DFT results

Compound & Space group & Case & Theory & Remark & Result \\
\hline
cubic intermetallic Pd7Al & #225 & neutral palladium-on-aluminum antisite defect, 32-atom cell, Al-rich growth conditions & mBEEF & doubtful: it includes the strain energy of another functional's geometry & defect formation energy 3.22 eV \\
triclinic tantalum niobium tin oxide (TaNb3Sn2O12) & #1 & - & r2SCAN+D3(BJ) & - & average volume per atom 12.9 Å³ per atom \\
orthorhombic iridium magnesium cadmium silicide (Ir4MgCd2Si) & #38 & - & r2SCAN & - & density of states within about 0.4 eV of the Fermi energy 0.370 states/eV per atom; mixing energy relative to Ir4Cd3Si and Ir4Mg3Si in the I4/mmm structure -10.39 meV atom⁻¹ \\
trigonal Ti2Pt2Se5Te3 & #156 & neutral selenium vacancy (site 1 of 5), calculated in a cell of 36 atoms & LDA & - & density of states within about 0.4 eV of the Fermi energy 0.530 states/eV per atom; electron spin polarization in an energy window around EF 13.06 %; total spin magnetic moment of the cell 2.066 Bohr magnetons; largest on-site spin moment 0.655 Bohr magnetons \\
Cd5STe4 & Imm2 & (100) surface, 4.5 Å film & PBEsol & - & VBM depth below vacuum 5.50 eV \\
hexagonal hafnium osmium arsenide (HfOsAs) & #189 & (10-10) surface, film 11.3 angstroms in thickness & PBEsol & - & E_vac − EF 3.92 eV \\
tetragonal intermetallic Ba5Sr4 & #139 & (100) surface, film 14.3 angstroms in thickness & vdW-DF-cx & - & E_vac − EF 0.75 eV \\
monoclinic magnesium ruthenium oxide (MgRuO4) & #14 & (001) surface, film 5.0 angstroms in thickness & r2SCAN & - & surface energy 0.97 J/m² \\
ZrNbNO3 & P21 & (100) surface, 5.0 Å film & PBEsol+DMFT & - & largest persistent d-electron local moment in the paramagnet 0.056 Bohr magnetons; largest instantaneous d-shell moment m_inst 1.419 Bohr magnetons \\
tetragonal yttrium aluminum carbide (Y5Al3C4) & #127 & silicon atom occupying a carbon lattice site (next to 1 Al), on 1 of 16 sublattice sites & r2SCAN+SOC & - & density of states within about 0.4 eV of the Fermi energy 0.285 states/eV per atom \\
orthorhombic Mo2S3Se & #26 & nanosheet, layer count 4 & HSE06+D3 & - & cleavage energy 0.41 J/m² \\
rhombohedral titanium selenide (Ti2Se3) & #167 & (10-11) surface, film 5.2 angstroms in thickness & r2SCAN+SOC & doubtful: it includes the strain energy of another functional's geometry & surface energy 0.48 J/m² \\